DFT results

r2SCAN run on La2Si4CN6 (Pnma, no. 62) finished: electron density-of-states effective mass = 1.8 mₑ, effective density of states in the conduction band at 300 K = 6.2e+19 per cm³, splitting between the lowest and second-lowest conduction bands = 0.00 eV, hole mass = 1.9 mₑ, DOS effective mass m*_DOS (holes) = 2.0 mₑ, VB effective density of states at 300 K = 7.1e+19 per cm³